- WSO6 [R-3]: r²SCAN (remark: doubtful: it includes the strain energy of another functional's geometry) formation energy referenced to the R-3c phases of WO3 and SO3 -76.54 meV/atom